Calculated properties

MACE-MPA-0 (machine-learned potential) gives Si2 Ti1 W1 (space group Pmc2₁) (+2% uniaxial strain along [001]) (remark: doubtful: it relaxed to a cell whose proportions differ from the given one's by over 8%) a strain energy Es of 1.992 meV per atom and a uniaxial stress (tension positive) of 2.247 GPa. PBE gives SnSiC2 (space group P3m1) an elastic stiffness constant C13 of 56.06 GPa, an elastic stiffness constant C33 of 386.7 GPa and an elastic stiffness constant C44 of 94.92 GPa. PET-OMAD-S (machine-learned potential) predicts that Ag3Al5 (space group P4/mmm) has an E_f of -0.02 eV/atom. PBEsol predicts that Hf1 O6 Pb2 Zr1 (space group P4/mmm) has an E_f of -2.51 eV/atom.